- GeSi8C (Cm): MACE-MPA-0 (machine-learned potential) bulk modulus K 73 GPa
- Ag10CuAu3 (Pm): PET-OMat-S (machine-learned potential) modulus of rigidity (Hill average) 21.60 GPa, Young's modulus (Voigt–Reuss–Hill average) 60.35 GPa, max. Γ phonon freq. (computed cell) 168.5 cm⁻¹, enthalpy of mixing ΔH_mix from the R-3m end members Ag5Cu2 and Ag5Au2 -7.113 meV/atom, Poisson's ratio (Hill) 0.397, speed of sound (longitudinal, polycrystalline) 3.278 km s⁻¹
- Sc3NO3 (P21/m), Si substituting for N, 1 in 4: r2SCAN meta-GGA net μ_spin per cell 1 μ_B, maximum local spin moment 0.303 μ_B
- Cu4InSb (F-43m), Ge substituting for Sb, 1 in 4: DFT-LDA (remark: doubtful: it includes the strain energy of another functional's geometry) substitutional energy -0.04 eV
- In2B2As3Sb (Cm), neutral indium-on-antimony antisite, 48-atom cell: HSE06 hybrid DFT DOS within ~0.4 eV of E_F 0.094 states/eV per atom
- Pd3AuZn (C2/c): SevenNet-0 (machine-learned potential) bulk modulus K 157 GPa
- InSiS3 (P-31m): r²SCAN+D3(BJ) theoretical lowest direct bandgap 2.394 eV
- RuCr4, (100)-oriented film, about 10 Å thick ({210} on the underlying cubic axes): r2SCAN meta-GGA E_vac − E_F 4.31 eV
- CoAl5 (P-3m1): r2SCAN meta-GGA lattice parameter a 2.789 angstrom, unit-cell edge length c 13.04 angstrom, D_calc 3.663 g/cm3, mean nearest-neighbour distance 2.619 angstrom, minimum interatomic distance 2.450 angstrom
- brownmillerite-type dicalcium aluminate, silver atom occupying an aluminum lattice site (4-fold site), 1 in 8: DFT (PBEsol) substitutional energy 8.89 eV
- AlB3P2As2 (11-20) (P3m1), 8.4 Å film: r2SCAN meta-GGA valence band maximum below the vacuum level 5.09 eV
- Zn3Zr (0001) (P63/mmc), 4.3 Å film: DFT (PBEsol) (remark: doubtful) DOS within ~0.2 eV of E_F 0.829 states/eV per atom
- Zn2HgCdTe4 (010) (Cm), 11.1 Å film: PBEsol+D3(BJ) theoretical lowest direct bandgap 1.442 eV
- BiAu2In (Pmmn), lead atom occupying an indium lattice site, 1 in 8: SOGGA substitutional energy 0.39 eV
- AuInAs2 (010) (C2/m), 5.5 Å film: HISS (remark: doubtful) DOS within ~0.2 eV of E_F 0.240 states/eV per atom
- Sn2In (001) (I4/mmm), 22.1 Å film: DFT (PBEsol) DOS within ~0.2 eV of E_F 0.519 states/eV per atom